substrate-free HfO2 film 8 cation layers thick, cut parallel to the (-101) plane of the monoclinic P21/c crystal, H2O adsorbed on both faces, 1 per 35 Å² on each
functional: r2SCAN on r2SCAN+rVV10 geometries
remark: the same calculation in r2SCAN+rVV10 missed its lab check
surface energy (mean of both faces, relative to the crystal and free H2O at 0 K): 0.73 J/m²
energy change from the bare film (per H2O taken up, negative if favorable): -1.917 eV

unsupported (110) nanosheet comprising 8 cationic layers of orthorhombic Pca21-Hf0.5Zr0.5O2, polar axis along c, alternating Hf and Zr planes, clean surfaces
functional: PBEsol on r2SCAN+rVV10 geometries
remark: not checked against measurements
surface energy (mean of both faces): 1.59 J/m²
energy relative to the bulk monoclinic (P21/c) phase: 512.8 meV per cation
energy of the crystal that it was cut from relative to the bulk monoclinic (P21/c) phase: 55.8 meV per cation
magnitude of the difference between its faces' vacuum levels: 0.01 eV

substrate-free ZrO2 film 6 cation layers thick, cut parallel to the (010) plane of the monoclinic P21/c crystal, biaxial strain ε = -1.5%, bare surfaces
functional: one-shot HSE06 on r2SCAN+rVV10 orbitals and geometries
remark: not checked against measurements
surface energy (mean of both faces, relative to the equally strained crystal): 1.25 J/m²
energy relative to the bulk monoclinic (P21/c) phase without strain: 354.7 meV per cation
energy of the equally strained crystal that it was cut from relative to the bulk monoclinic (P21/c) phase without strain: 17.0 meV per cation